Computed values

With HSE06 hybrid DFT, we obtain for an adatom of Au on free-standing monolayer WSi2N4 (remark: not checked against measurements) a binding energy of the free neutral atom to the sheet (positive if bound) of 0.06 eV.
With HSE06 hybrid DFT, we obtain for a single W adatom on a free-standing 2H-WSe2 monolayer biaxially strained by −2% (compressive) (remark: the same atoms are lower as another defect; not checked against measurements) a binding energy of the free neutral atom to the sheet (positive if bound) of 0.55 eV.